First-principles data

| Crystal | Theory | Remark | Φ_Bn [eV] | Φ_Bp [eV] |
|---|---|---|---|---|
| PtGe2(010)/MgO(100) | r2SCAN+rVV10 with HSE06 band edges | this method failed a lab check: a barrier's change between two metals on one substrate | 2.61 | 4.08 |